Relaxed structures from a DFT study of RuCp2 adsorbed on Ge(100)-(2×1), with one SH and one H on each dimer, and every SH on the same side of the row

They can include metastable forms and reference structures, such as a clean host or a free molecule. Learned potentials proposed many of the starting structures, and made any amorphous part.

A slab (C10Ge56H34RuS4), relaxed in r2SCAN+rVV10 with the first 32 atoms held:
105
Lattice="11.3135 0 0 0 11.3135 0 0 0 33" pbc="T T F"
H 3.677 0.849 5.008
H 9.332 0.846 5.002
H 4.809 1.98 5.006
H 10.468 1.982 5.001
H 0.847 3.673 5.001
H 6.505 3.678 5.008
H 1.982 4.81 5.002
H 7.637 4.81 5.006
H 3.675 6.502 5
H 9.333 6.506 5.008
H 4.812 7.638 5.001
H 10.465 7.64 5.005
H 0.85 9.334 5.009
H 6.503 9.33 5.001
H 1.98 10.467 5.006
H 7.641 10.466 5
Ge 2.828 0 5.938
Ge 8.485 0 5.938
Ge 0 2.828 5.938
Ge 5.657 2.828 5.938
Ge 2.828 5.657 5.938
Ge 8.485 5.657 5.938
Ge 0 8.485 5.938
Ge 5.657 8.485 5.938
Ge 1.414 1.414 7.353
Ge 7.071 1.414 7.353
Ge 4.243 4.243 7.353
Ge 9.899 4.243 7.353
Ge 1.414 7.071 7.353
Ge 7.071 7.071 7.353
Ge 4.243 9.899 7.353
Ge 9.899 9.899 7.353
Ge 11.294 0.02 8.762
Ge 2.807 2.85 8.759
Ge 8.508 2.806 8.758
Ge 0.021 5.635 8.759
Ge 5.634 5.68 8.759
Ge 2.849 8.465 8.758
Ge 8.463 8.507 8.759
Ge 5.677 11.294 8.759
Ge 4.243 1.416 10.089
Ge 7.071 4.242 10.084
Ge 9.898 7.071 10.085
Ge 1.419 9.899 10.092
Ge 9.9 1.414 10.252
Ge 1.413 4.24 10.253
Ge 4.24 7.072 10.252
Ge 7.069 9.9 10.251
Ge 8.489 5.649 11.45
Ge 5.665 2.827 11.452
Ge 0.007 8.475 11.45
Ge 2.84 11.308 11.458
Ge 8.48 0.005 11.707
Ge 11.312 2.829 11.714
Ge 2.822 5.661 11.709
Ge 5.649 8.492 11.709
Ge 1.495 1.334 13.001
Ge 6.99 1.489 13.011
Ge 4.314 4.165 12.995
Ge 9.824 4.322 13.012
Ge 7.145 6.998 12.991
Ge 1.335 7.146 13.015
Ge 9.979 9.826 12.986
Ge 4.168 9.977 13.024
Ge 9.021 7.956 14.241
Ge 5.142 0.525 14.285
Ge 3.36 2.297 14.261
Ge 7.974 3.339 14.27
Ge 6.205 5.111 14.251
Ge 10.791 6.173 14.281
Ge 2.311 8.995 14.276
Ge 0.539 10.772 14.255
H 5.525 0.186 15.731
H 8.319 2.994 15.726
H 11.132 5.802 15.73
H 2.665 8.621 15.726
S 0.001 0.171 16.314
S 2.676 2.91 16.305
H 4.899 6.474 16.333
S 8.429 8.705 16.276
H 2.422 6.149 16.421
H 5.118 8.934 16.373
H 3.765 3.679 16.526
S 5.835 5.506 16.451
H 7.828 7.551 16.637
H 10.666 10.353 16.656
H 0.603 8.015 17.145
H 3.175 10.693 17.081
C 2.214 6.478 17.428
C 4.792 9.157 17.379
C 3.78 10.096 17.748
C 1.244 7.455 17.811
Ru 3.214 8.117 18.486
C 2.822 5.97 18.617
H 6.13 7.868 18.633
C 5.341 8.604 18.576
H 3.59 5.213 18.665
C 1.251 7.55 19.235
C 3.705 10.124 19.172
C 2.226 6.633 19.733
C 4.669 9.202 19.684
H 0.627 8.2 19.828
H 3.036 10.736 19.756
H 4.856 8.992 20.726
H 2.471 6.469 20.771

A slab (C10Ge56H34RuS4), relaxed in r2SCAN+rVV10 with the first 32 atoms held:
105
Lattice="11.3135 0 0 0 11.3135 0 0 0 33" pbc="T T F"
H 3.677 0.849 5.008
H 9.332 0.846 5.002
H 4.809 1.98 5.006
H 10.468 1.982 5.001
H 0.847 3.673 5.001
H 6.505 3.678 5.008
H 1.982 4.81 5.002
H 7.637 4.81 5.006
H 3.675 6.502 5
H 9.333 6.506 5.008
H 4.812 7.638 5.001
H 10.465 7.64 5.005
H 0.85 9.334 5.009
H 6.503 9.33 5.001
H 1.98 10.467 5.006
H 7.641 10.466 5
Ge 2.828 0 5.938
Ge 8.485 0 5.938
Ge 0 2.828 5.938
Ge 5.657 2.828 5.938
Ge 2.828 5.657 5.938
Ge 8.485 5.657 5.938
Ge 0 8.485 5.938
Ge 5.657 8.485 5.938
Ge 1.414 1.414 7.353
Ge 7.071 1.414 7.353
Ge 4.243 4.243 7.353
Ge 9.899 4.243 7.353
Ge 1.414 7.071 7.353
Ge 7.071 7.071 7.353
Ge 4.243 9.899 7.353
Ge 9.899 9.899 7.353
Ge 11.294 0.019 8.762
Ge 8.508 2.806 8.759
Ge 2.806 2.85 8.758
Ge 0.021 5.635 8.758
Ge 5.635 5.68 8.759
Ge 2.848 8.466 8.76
Ge 8.462 8.508 8.758
Ge 5.678 11.293 8.759
Ge 4.242 1.415 10.085
Ge 7.072 4.244 10.083
Ge 9.898 7.071 10.084
Ge 1.416 9.899 10.096
Ge 9.901 1.413 10.253
Ge 1.413 4.24 10.252
Ge 4.241 7.073 10.252
Ge 7.072 9.901 10.252
Ge 5.662 2.827 11.447
Ge 8.489 5.651 11.449
Ge 2.838 -0.001 11.459
Ge 0 8.477 11.454
Ge 8.486 0.002 11.713
Ge 11.312 2.828 11.714
Ge 2.821 5.661 11.706
Ge 5.652 8.493 11.709
Ge 1.494 1.336 13.009
Ge 6.987 1.489 13.005
Ge 4.31 4.162 12.992
Ge 9.826 4.326 13.01
Ge 7.153 7.003 12.992
Ge 1.33 7.14 13.01
Ge 9.978 9.82 13.005
Ge 4.173 9.982 13.019
Ge 6.195 5.119 14.244
Ge 5.142 0.53 14.284
Ge 3.358 2.3 14.27
Ge 7.966 3.347 14.26
Ge 10.788 6.175 14.284
Ge 9.016 7.956 14.268
Ge 2.325 8.982 14.265
Ge 0.561 10.75 14.256
H 5.538 0.187 15.726
H 8.312 2.997 15.719
H 11.139 5.792 15.728
H 2.67 8.617 15.722
H 10.531 0.782 16.201
S 2.686 2.916 16.317
H 4.843 6.476 16.291
S 8.406 8.625 16.317
H 5.12 8.934 16.329
S 5.794 5.526 16.437
H 2.363 6.188 16.44
S 0.153 11.154 16.428
H 3.748 3.732 16.502
H 7.586 7.564 16.499
H 3.215 10.745 17.005
H 0.564 8.083 17.16
C 4.798 9.18 17.331
C 2.172 6.538 17.444
C 3.801 10.142 17.683
C 1.215 7.53 17.822
Ru 3.206 8.185 18.459
C 5.34 8.642 18.538
C 2.794 6.046 18.632
H 6.118 7.896 18.609
H 3.555 5.282 18.682
C 3.729 10.199 19.107
C 1.245 7.65 19.243
C 4.679 9.272 19.635
C 2.22 6.733 19.744
H 3.07 10.834 19.678
H 0.635 8.317 19.833
H 4.864 9.079 20.68
H 2.48 6.587 20.781

A slab (C10Ge56H34RuS4), relaxed in r2SCAN+rVV10 with the first 32 atoms held:
105
Lattice="11.3135 0 0 0 11.3135 0 0 0 33" pbc="T T F"
H 3.677 0.849 5.008
H 9.332 0.846 5.002
H 4.809 1.98 5.006
H 10.468 1.982 5.001
H 0.847 3.673 5.001
H 6.505 3.678 5.008
H 1.982 4.81 5.002
H 7.637 4.81 5.006
H 3.675 6.502 5
H 9.333 6.506 5.008
H 4.812 7.638 5.001
H 10.465 7.64 5.005
H 0.85 9.334 5.009
H 6.503 9.33 5.001
H 1.98 10.467 5.006
H 7.641 10.466 5
Ge 2.828 0 5.938
Ge 8.485 0 5.938
Ge 0 2.828 5.938
Ge 5.657 2.828 5.938
Ge 2.828 5.657 5.938
Ge 8.485 5.657 5.938
Ge 0 8.485 5.938
Ge 5.657 8.485 5.938
Ge 1.414 1.414 7.353
Ge 7.071 1.414 7.353
Ge 4.243 4.243 7.353
Ge 9.899 4.243 7.353
Ge 1.414 7.071 7.353
Ge 7.071 7.071 7.353
Ge 4.243 9.899 7.353
Ge 9.899 9.899 7.353
Ge 11.292 0.021 8.761
Ge 2.808 2.848 8.762
Ge 8.508 2.806 8.757
Ge 0.023 5.633 8.757
Ge 5.635 5.679 8.76
Ge 2.849 8.465 8.757
Ge 8.462 8.508 8.759
Ge 5.676 11.293 8.759
Ge 4.244 1.413 10.094
Ge 7.073 4.241 10.084
Ge 9.901 7.071 10.081
Ge 1.419 9.901 10.088
Ge 9.9 1.416 10.253
Ge 1.414 4.24 10.254
Ge 4.24 7.073 10.251
Ge 7.068 9.902 10.252
Ge 8.496 5.648 11.446
Ge 0.009 8.476 11.444
Ge 5.668 2.824 11.455
Ge 2.837 11.305 11.462
Ge 8.479 0.007 11.709
Ge 11.312 2.83 11.716
Ge 2.823 5.663 11.709
Ge 5.646 8.493 11.709
Ge 1.495 1.337 13.003
Ge 6.988 1.486 13.021
Ge 4.314 4.164 12.992
Ge 9.828 4.325 13.016
Ge 7.149 6.997 12.978
Ge 1.333 7.147 13.013
Ge 9.979 9.822 12.977
Ge 4.169 9.981 13.031
Ge 6.211 5.109 14.236
Ge 9.016 7.959 14.235
Ge 5.14 0.523 14.297
Ge 3.363 2.3 14.264
Ge 7.981 3.34 14.274
Ge 10.791 6.182 14.285
Ge 2.301 9.001 14.277
Ge 0.526 10.781 14.254
H 5.505 0.175 15.749
H 8.33 3.014 15.733
H 11.148 5.825 15.735
H 2.64 8.62 15.727
H 4.879 6.521 16.192
S 8.384 8.747 16.239
S 11.266 0.196 16.297
S 2.679 2.917 16.31
S 5.798 5.564 16.421
H 5.252 9.163 16.419
H 7.839 0.497 16.537
H 3.726 3.75 16.505
H 7.72 7.626 16.592
H 10.682 10.351 16.665
H 3.354 10.983 17.107
H 5.917 2.289 17.204
C 4.946 9.424 17.422
C 7.507 0.738 17.535
C 3.953 10.388 17.782
C 6.496 1.686 17.887
C 5.488 8.876 18.626
Ru 5.885 11.02 18.577
C 8.014 0.165 18.739
H 6.253 8.118 18.693
H 8.787 10.729 18.807
C 3.881 10.435 19.206
C 6.379 1.697 19.311
C 4.829 9.502 19.728
C 7.317 0.757 19.837
H 3.224 11.067 19.784
H 5.701 2.309 19.885
H 5.015 9.304 20.772
H 7.473 0.533 20.881

A slab (C10Ge56H34RuS4), relaxed in r2SCAN+rVV10 with the first 32 atoms held:
105
Lattice="11.3135 0 0 0 11.3135 0 0 0 33" pbc="T T F"
H 3.677 0.849 5.008
H 9.332 0.846 5.002
H 4.809 1.98 5.006
H 10.468 1.982 5.001
H 0.847 3.673 5.001
H 6.505 3.678 5.008
H 1.982 4.81 5.002
H 7.637 4.81 5.006
H 3.675 6.502 5
H 9.333 6.506 5.008
H 4.812 7.638 5.001
H 10.465 7.64 5.005
H 0.85 9.334 5.009
H 6.503 9.33 5.001
H 1.98 10.467 5.006
H 7.641 10.466 5
Ge 2.828 0 5.938
Ge 8.485 0 5.938
Ge 0 2.828 5.938
Ge 5.657 2.828 5.938
Ge 2.828 5.657 5.938
Ge 8.485 5.657 5.938
Ge 0 8.485 5.938
Ge 5.657 8.485 5.938
Ge 1.414 1.414 7.353
Ge 7.071 1.414 7.353
Ge 4.243 4.243 7.353
Ge 9.899 4.243 7.353
Ge 1.414 7.071 7.353
Ge 7.071 7.071 7.353
Ge 4.243 9.899 7.353
Ge 9.899 9.899 7.353
Ge 11.29 0.023 8.761
Ge 8.507 2.807 8.758
Ge 2.807 2.85 8.76
Ge 0.022 5.634 8.757
Ge 5.637 5.677 8.762
Ge 2.849 8.465 8.757
Ge 8.463 8.507 8.76
Ge 5.677 11.293 8.757
Ge 4.243 1.414 10.087
Ge 7.074 4.239 10.091
Ge 9.902 7.071 10.083
Ge 1.416 9.902 10.085
Ge 9.898 1.417 10.256
Ge 1.413 4.242 10.254
Ge 4.239 7.071 10.25
Ge 7.069 9.9 10.251
Ge 0.011 8.478 11.447
Ge 5.665 2.817 11.455
Ge 8.499 5.649 11.45
Ge 2.836 11.307 11.453
Ge 8.476 0.006 11.71
Ge 11.311 2.834 11.716
Ge 2.823 5.663 11.711
Ge 5.646 8.491 11.707
Ge 1.496 1.336 12.995
Ge 6.988 1.485 13.025
Ge 4.316 4.162 12.99
Ge 9.827 4.325 13.023
Ge 7.146 6.994 12.981
Ge 1.334 7.15 13.017
Ge 9.976 9.822 12.979
Ge 4.164 9.98 13.018
Ge 6.219 5.097 14.232
Ge 9.01 7.96 14.241
Ge 5.128 0.518 14.292
Ge 3.355 2.304 14.265
Ge 7.987 3.327 14.283
Ge 10.794 6.186 14.29
Ge 2.303 9.01 14.278
Ge 0.522 10.786 14.252
H 5.476 0.133 15.735
H 8.323 2.998 15.748
H 11.17 5.848 15.738
H 2.667 8.642 15.727
H 4.893 6.565 16.121
S 11.24 0.24 16.272
S 2.65 2.94 16.298
S 8.383 8.747 16.252
S 5.77 5.583 16.407
H 8.008 0.674 16.534
H 3.663 3.817 16.476
H 10.643 3.333 16.551
H 7.718 7.628 16.615
H 10.592 10.429 16.64
H 6.101 2.551 16.976
H 8.744 5.214 17.002
C 7.678 1.038 17.495
C 10.27 3.65 17.513
C 6.676 2.031 17.728
C 9.269 4.641 17.753
Ru 8.579 2.728 18.55
C 8.165 0.598 18.762
C 10.708 3.15 18.776
H 0.148 2.392 18.925
H 8.924 11.161 18.923
C 6.545 2.205 19.139
C 9.088 4.755 19.164
H 5.866 2.883 19.632
H 8.402 5.422 19.663
C 7.466 1.319 19.778
C 9.978 3.833 19.796
H 7.609 1.213 20.842
H 10.08 3.676 20.859

A slab (C10Ge56H34RuS4), relaxed in r2SCAN+rVV10 with the first 32 atoms held:
105
Lattice="11.3135 0 0 0 11.3135 0 0 0 33" pbc="T T F"
H 3.677 0.849 5.008
H 9.332 0.846 5.002
H 4.809 1.98 5.006
H 10.468 1.982 5.001
H 0.847 3.673 5.001
H 6.505 3.678 5.008
H 1.982 4.81 5.002
H 7.637 4.81 5.006
H 3.675 6.502 5
H 9.333 6.506 5.008
H 4.812 7.638 5.001
H 10.465 7.64 5.005
H 0.85 9.334 5.009
H 6.503 9.33 5.001
H 1.98 10.467 5.006
H 7.641 10.466 5
Ge 2.828 0 5.938
Ge 8.485 0 5.938
Ge 0 2.828 5.938
Ge 5.657 2.828 5.938
Ge 2.828 5.657 5.938
Ge 8.485 5.657 5.938
Ge 0 8.485 5.938
Ge 5.657 8.485 5.938
Ge 1.414 1.414 7.353
Ge 7.071 1.414 7.353
Ge 4.243 4.243 7.353
Ge 9.899 4.243 7.353
Ge 1.414 7.071 7.353
Ge 7.071 7.071 7.353
Ge 4.243 9.899 7.353
Ge 9.899 9.899 7.353
Ge 11.291 0.022 8.76
Ge 8.508 2.805 8.759
Ge 2.806 2.851 8.758
Ge 0.022 5.635 8.758
Ge 5.638 5.676 8.761
Ge 2.847 8.466 8.76
Ge 8.463 8.507 8.759
Ge 5.678 11.292 8.759
Ge 4.238 1.412 10.085
Ge 7.074 4.239 10.09
Ge 9.901 7.074 10.085
Ge 1.411 9.902 10.09
Ge 4.242 7.071 10.248
Ge 9.9 1.413 10.257
Ge 1.413 4.241 10.252
Ge 7.071 9.899 10.252
Ge 5.662 2.815 11.45
Ge 8.497 5.652 11.449
Ge 2.827 -0.001 11.456
Ge 0.001 8.485 11.456
Ge 8.482 -0.001 11.715
Ge 0 2.83 11.714
Ge 2.824 5.663 11.707
Ge 5.649 8.489 11.707
Ge 1.491 1.339 13.013
Ge 6.987 1.482 13.015
Ge 4.313 4.158 12.987
Ge 9.83 4.325 13.014
Ge 7.154 6.999 12.987
Ge 1.331 7.146 13.01
Ge 9.973 9.82 13.011
Ge 4.166 9.982 13.009
Ge 6.216 5.096 14.222
Ge 5.129 0.516 14.284
Ge 3.362 2.301 14.271
Ge 7.983 3.329 14.266
Ge 10.796 6.182 14.284
Ge 9.011 7.95 14.27
Ge 2.309 9.003 14.265
Ge 0.537 10.773 14.275
H 5.478 0.129 15.726
H 8.324 2.989 15.731
H 11.182 5.832 15.727
H 2.671 8.641 15.717
H 4.839 6.463 16.161
H 10.501 0.798 16.29
S 2.712 2.927 16.322
S 8.388 8.6 16.322
H 8.022 0.536 16.366
H 10.775 3.274 16.372
S 5.779 5.531 16.41
S 0.14 11.167 16.446
H 3.738 3.796 16.47
H 7.513 7.579 16.469
H 6.221 2.426 17.097
H 8.889 5.082 17.096
C 7.809 0.861 17.374
C 10.448 3.489 17.379
C 6.852 1.851 17.759
C 9.46 4.449 17.76
Ru 8.831 2.472 18.454
C 8.4 0.331 18.56
H 0.43 2.142 18.607
C 10.973 2.896 18.567
H 9.153 10.871 18.597
C 6.851 1.931 19.183
C 9.375 4.45 19.184
C 7.808 0.992 19.678
C 10.309 3.491 19.682
H 6.233 2.585 19.779
H 8.721 5.071 19.778
H 8.044 0.816 20.716
H 10.482 3.255 20.721
